DFT results

| compound | space group | system | method | remark | result |
|---|---|---|---|---|---|
| WNbSe₄ | C2/m | - | PBE+D3(BJ) | doubtful | density of states within about 0.4 eV of the Fermi level 0.459 states/eV per atom |
| W5Co | Cmmm | at 7.5 GPa | RPBE | - | volume 15.3 Å³ per atom |
| GeSiO₄ | C2 | +1.5% uniaxial strain along [100], other dimensions held | PBE | - | mean distance to the nearest neighbour 1.678 Å; shortest distance from Si to its first shell of neighbours 1.646 Å; longest distance from Si to its first shell of neighbours 1.649 Å |
| Mn₂Nb | P6₃/mmc | no spin | PBEsol | - | calculated band gap 0.00 eV |